Formula  Symmetry  Case  Method  Bulk modulus K [GPa]
UCo5  R-3m  no spin  r2SCAN meta-GGA  229
RbOCN  #46  -  r2SCAN meta-GGA  22
Zr4CuN2  #63  -  r2SCAN meta-GGA  180
AgHg2BS4  I-4  -  r²SCAN+rVV10  76
HfCoSn  P-62m  -  r2SCAN meta-GGA  149
Hg7Cd16RhSe16S8  #1  -  r²SCAN+rVV10  57
TaS4  #124  -  r2SCAN meta-GGA  78
Li2Ba4Cd3P6  #63  -  r2SCAN meta-GGA  49